DFT results

Calculations on slip by 1/6[112̄] on the (111) plane in cubic Ir (iridium) (Fm3̄m, No. 225) (normal strain of +3% across the plane (positive = tensile), σ⊥ held at the resulting value and its work included) with LDA on r²SCAN geometries (remark: not checked against measurements) yield a γus (normal relaxation only) of 600 mJ/m² and a γ-surface energy at the full slip vector, atoms relaxed only perpendicular to the slip plane of 361 mJ/m².
With HSE06 on r²SCAN geometries, we obtain for slip by 1/2[11̄0] on the (111) plane in cubic BeSe (beryllium selenide) (F4̄3m, No. 216) (cut through the narrowly spaced double layer, i.e. the glide set) (remark: not checked against measurements) a γus (normal relaxation only) of 3399 mJ/m².